formula; space group; system; method; remark; result
geversite (platinum diantimonide); -; r2SCAN structure; r2SCAN + Boltzmann transport with a constant mean free path; "this method missed its lab check; its Fermi surface is small, so slight doping could change this greatly; it has a gap, or nearly one, in some functional, so may be no metal; the mean Hall coefficient's sign depends on the scattering that is assumed; the bands' parts of the mean Hall coefficient nearly cancel, so unequal scattering could change even its sign"; ordinary weak-field Hall coefficient at 295 K (negative if electron-like) 361 ×10⁻¹⁰ m³/C
MgHg2 intermetallic; I4/mmm; r2SCAN structure; PBEsol + Boltzmann transport with a constant mean free path; "the same calculation in r2SCAN missed its lab check; a component's sign depends on the scattering that is assumed"; "ordinary weak-field Hall coefficient at 295 K (negative if electron-like) (field along a) 0.678 ×10⁻¹⁰ m³/C; ordinary weak-field Hall coefficient at 295 K (negative if electron-like) (field along c) -1.95 ×10⁻¹⁰ m³/C; ordinary weak-field Hall coefficient at 295 K (negative if electron-like) (averaged over directions) -0.197 ×10⁻¹⁰ m³/C"
full-Heusler Ni2ZrSn; -; -; PBEsol + Boltzmann transport with electron-phonon scattering; the same calculation in r2SCAN missed its lab check on Hall coefficients for a constant mean free path; "ordinary weak-field Hall coefficient at 295 K (negative if electron-like) 3.40 ×10⁻¹⁰ m³/C; phonon-limited Hall mobility at 295 K 6.0 cm²/(V s)"
scandium osmium carbide Sc3OsC4; C2/m; r2SCAN structure, axes b < c < a; LAK + Boltzmann transport with a constant relaxation time; "the same calculation in r2SCAN missed its lab check on Hall coefficients for a constant mean free path; may not be converged; so anisotropic that a polycrystal's value can lie far from the mean"; ordinary weak-field Hall coefficient at 295 K (negative if electron-like) (averaged over directions) 1.91 ×10⁻¹⁰ m³/C
YRh2B2C; I4/mmm; r2SCAN structure; r2SCAN + Boltzmann transport with a constant mean free path; this method missed its lab check; "ordinary weak-field Hall coefficient at 295 K (negative if electron-like) (field along a) 2.39 ×10⁻¹⁰ m³/C; ordinary weak-field Hall coefficient at 295 K (negative if electron-like) (field along c) 3.11 ×10⁻¹⁰ m³/C; ordinary weak-field Hall coefficient at 295 K (negative if electron-like) (averaged over directions) 2.63 ×10⁻¹⁰ m³/C"
gamma''-NbNi3; -; r2SCAN structure; r2SCAN + spin-orbit coupling + Boltzmann transport with a constant relaxation time; the same calculation in r2SCAN missed its lab check on Hall coefficients for a constant mean free path; "ordinary weak-field Hall coefficient at 295 K (negative if electron-like) (field along a) 0.908 ×10⁻¹⁰ m³/C; ordinary weak-field Hall coefficient at 295 K (negative if electron-like) (field along c) 3.48 ×10⁻¹⁰ m³/C; ordinary weak-field Hall coefficient at 295 K (negative if electron-like) (averaged over directions) 1.77 ×10⁻¹⁰ m³/C"
Rh2Al9; P21/c; r2SCAN structure, axes a < b < c; PBEsol + Boltzmann transport with a constant mean free path; the same calculation in r2SCAN missed its lab check; ordinary weak-field Hall coefficient at 295 K (negative if electron-like) (averaged over directions) 4.79 ×10⁻¹⁰ m³/C
YZnAl intermetallic; P63/mmc; r2SCAN structure; r2SCAN + spin-orbit coupling + Boltzmann transport with a constant mean free path; the same calculation in r2SCAN missed its lab check; "ordinary weak-field Hall coefficient at 295 K (negative if electron-like) (field along a) 2.40 ×10⁻¹⁰ m³/C; ordinary weak-field Hall coefficient at 295 K (negative if electron-like) (field along c) 1.04 ×10⁻¹⁰ m³/C; ordinary weak-field Hall coefficient at 295 K (negative if electron-like) (averaged over directions) 1.95 ×10⁻¹⁰ m³/C"
Li2In intermetallic; Cmcm; r2SCAN structure, axes c < a < b; r2SCAN + Boltzmann transport with a constant mean free path; this method missed its lab check; "ordinary weak-field Hall coefficient at 295 K (negative if electron-like) (field along a) 3.49 ×10⁻¹⁰ m³/C; ordinary weak-field Hall coefficient at 295 K (negative if electron-like) (field along b) 2.11 ×10⁻¹⁰ m³/C; ordinary weak-field Hall coefficient at 295 K (negative if electron-like) (field along c) 2.14 ×10⁻¹⁰ m³/C; ordinary weak-field Hall coefficient at 295 K (negative if electron-like) (averaged over directions) 2.58 ×10⁻¹⁰ m³/C"
stage-1 LiC6; -; r2SCAN structure; LAK + Boltzmann transport with a constant relaxation time; "the same calculation in r2SCAN missed its lab check on Hall coefficients for a constant mean free path; so anisotropic that a polycrystal's value can lie far from the mean"; "ordinary weak-field Hall coefficient at 295 K (negative if electron-like) (field along a) -2.73 ×10⁻¹⁰ m³/C; ordinary weak-field Hall coefficient at 295 K (negative if electron-like) (field along c) 0.477 ×10⁻¹⁰ m³/C; ordinary weak-field Hall coefficient at 295 K (negative if electron-like) (averaged over directions) -1.66 ×10⁻¹⁰ m³/C"
scandium arsenide Sc3As2; Pnma; r2SCAN structure, axes b < a < c; r2SCAN + spin-orbit coupling + Boltzmann transport with a constant relaxation time; "the same calculation in r2SCAN missed its lab check on Hall coefficients for a constant mean free path; the mean Hall coefficient's sign depends on the scattering that is assumed; so anisotropic that a polycrystal's value can lie far from the mean"; "ordinary weak-field Hall coefficient at 295 K (negative if electron-like) (field along a) -1.23 ×10⁻¹⁰ m³/C; ordinary weak-field Hall coefficient at 295 K (negative if electron-like) (field along b) 16.5 ×10⁻¹⁰ m³/C; ordinary weak-field Hall coefficient at 295 K (negative if electron-like) (field along c) -0.402 ×10⁻¹⁰ m³/C; ordinary weak-field Hall coefficient at 295 K (negative if electron-like) (averaged over directions) 4.94 ×10⁻¹⁰ m³/C"
calcium gallium nitride CaGaN; P4/nmm; r2SCAN structure; PBEsol + Boltzmann transport with a constant relaxation time; "the same calculation in r2SCAN missed its lab check on Hall coefficients for a constant mean free path; so anisotropic that a polycrystal's value can lie far from the mean"; "ordinary weak-field Hall coefficient at 295 K (negative if electron-like) (field along a) -10.3 ×10⁻¹⁰ m³/C; ordinary weak-field Hall coefficient at 295 K (negative if electron-like) (field along c) -0.437 ×10⁻¹⁰ m³/C; ordinary weak-field Hall coefficient at 295 K (negative if electron-like) (averaged over directions) -7.04 ×10⁻¹⁰ m³/C"
hafnium nickel antimonide Hf5NiSb3; P63/mcm; r2SCAN structure; HSE06 + Boltzmann transport with a constant relaxation time; "the same calculation in r2SCAN missed its lab check on Hall coefficients for a constant mean free path; the mean Hall coefficient's sign depends on the scattering that is assumed; so anisotropic that a polycrystal's value can lie far from the mean"; "ordinary weak-field Hall coefficient at 295 K (negative if electron-like) (field along a) 0.891 ×10⁻¹⁰ m³/C; ordinary weak-field Hall coefficient at 295 K (negative if electron-like) (field along c) -10.9 ×10⁻¹⁰ m³/C; ordinary weak-field Hall coefficient at 295 K (negative if electron-like) (averaged over directions) -3.02 ×10⁻¹⁰ m³/C"
calcium copper germanide CaCu2Ge2; I4/mmm; r2SCAN structure; HSE06 + Boltzmann transport with a constant mean free path; the same calculation in r2SCAN missed its lab check; "ordinary weak-field Hall coefficient at 295 K (negative if electron-like) (field along a) 1.40 ×10⁻¹⁰ m³/C; ordinary weak-field Hall coefficient at 295 K (negative if electron-like) (field along c) 0.063 ×10⁻¹⁰ m³/C; ordinary weak-field Hall coefficient at 295 K (negative if electron-like) (averaged over directions) 0.951 ×10⁻¹⁰ m³/C"
barium ruthenium germanide BaRu2Ge2; Fddd; r2SCAN structure, axes a < b < c; r2SCAN + spin-orbit coupling + Boltzmann transport with a constant mean free path; "the same calculation in r2SCAN missed its lab check; the mean Hall coefficient's sign depends on the scattering that is assumed; so anisotropic that a polycrystal's value can lie far from the mean"; "ordinary weak-field Hall coefficient at 295 K (negative if electron-like) (field along a) 40.9 ×10⁻¹⁰ m³/C; ordinary weak-field Hall coefficient at 295 K (negative if electron-like) (field along b) -4.01 ×10⁻¹⁰ m³/C; ordinary weak-field Hall coefficient at 295 K (negative if electron-like) (field along c) -8.49 ×10⁻¹⁰ m³/C; ordinary weak-field Hall coefficient at 295 K (negative if electron-like) (averaged over directions) 9.48 ×10⁻¹⁰ m³/C"
NiAs-type CuSn; -; -; PBEsol + Boltzmann transport with electron-phonon scattering; the same calculation in r2SCAN missed its lab check on Hall coefficients for a constant mean free path; "ordinary weak-field Hall coefficient at 295 K (negative if electron-like) (field along a) -0.370 ×10⁻¹⁰ m³/C; ordinary weak-field Hall coefficient at 295 K (negative if electron-like) (field along c) -0.866 ×10⁻¹⁰ m³/C; ordinary weak-field Hall coefficient at 295 K (negative if electron-like) (averaged over directions) -0.535 ×10⁻¹⁰ m³/C; phonon-limited Hall mobility at 295 K (from the means over directions) 10 cm²/(V s)"
A15 Mo3Ge; -; r2SCAN structure; r2SCAN + spin-orbit coupling + Boltzmann transport with a constant relaxation time; "the same calculation in r2SCAN missed its lab check on Hall coefficients for a constant mean free path; the mean Hall coefficient's sign depends on the scattering that is assumed"; ordinary weak-field Hall coefficient at 295 K (negative if electron-like) 0.586 ×10⁻¹⁰ m³/C
Sc2Ni; Fd-3m; r2SCAN structure; HSE06 + Boltzmann transport with a constant mean free path; the same calculation in r2SCAN missed its lab check; ordinary weak-field Hall coefficient at 295 K (negative if electron-like) 2.02 ×10⁻¹⁰ m³/C
B2 YAu; Pm-3m; r2SCAN structure; HSE06 + Boltzmann transport with a constant relaxation time; the same calculation in r2SCAN missed its lab check on Hall coefficients for a constant mean free path; ordinary weak-field Hall coefficient at 295 K (negative if electron-like) 0.604 ×10⁻¹⁰ m³/C
Pd3Tl2Se2; R-3m; r2SCAN structure; r2SCAN + spin-orbit coupling + Boltzmann transport with a constant relaxation time; the same calculation in r2SCAN missed its lab check on Hall coefficients for a constant mean free path; "ordinary weak-field Hall coefficient at 295 K (negative if electron-like) (field along a) -3.39 ×10⁻¹⁰ m³/C; ordinary weak-field Hall coefficient at 295 K (negative if electron-like) (field along c) -2.93 ×10⁻¹⁰ m³/C; ordinary weak-field Hall coefficient at 295 K (negative if electron-like) (averaged over directions) -3.23 ×10⁻¹⁰ m³/C"
Heusler ScCu2In; -; r2SCAN structure; LAK + Boltzmann transport with a constant relaxation time; "the same calculation in r2SCAN missed its lab check on Hall coefficients for a constant mean free path; the mean Hall coefficient's sign depends on the scattering that is assumed"; ordinary weak-field Hall coefficient at 295 K (negative if electron-like) -0.181 ×10⁻¹⁰ m³/C
strontium nickel germanide SrNi2Ge; P63/mmc; r2SCAN structure; HSE06 + Boltzmann transport with a constant mean free path; "the same calculation in r2SCAN missed its lab check; so anisotropic that a polycrystal's value can lie far from the mean"; "ordinary weak-field Hall coefficient at 295 K (negative if electron-like) (field along a) -1.38 ×10⁻¹⁰ m³/C; ordinary weak-field Hall coefficient at 295 K (negative if electron-like) (field along c) 0.588 ×10⁻¹⁰ m³/C; ordinary weak-field Hall coefficient at 295 K (negative if electron-like) (averaged over directions) -0.727 ×10⁻¹⁰ m³/C"
AuBe intermetallic; P213; r2SCAN structure; PBEsol + Boltzmann transport with a constant mean free path; "the same calculation in r2SCAN missed its lab check; the mean Hall coefficient's sign depends on the scattering that is assumed"; ordinary weak-field Hall coefficient at 295 K (negative if electron-like) 4.90 ×10⁻¹⁰ m³/C
barium copper arsenide BaCu4As2; R-3m; r2SCAN structure; r2SCAN + spin-orbit coupling + Boltzmann transport with a constant mean free path; the same calculation in r2SCAN missed its lab check; "ordinary weak-field Hall coefficient at 295 K (negative if electron-like) (field along a) -11.2 ×10⁻¹⁰ m³/C; ordinary weak-field Hall coefficient at 295 K (negative if electron-like) (field along c) 7.38 ×10⁻¹⁰ m³/C; ordinary weak-field Hall coefficient at 295 K (negative if electron-like) (averaged over directions) -5.04 ×10⁻¹⁰ m³/C"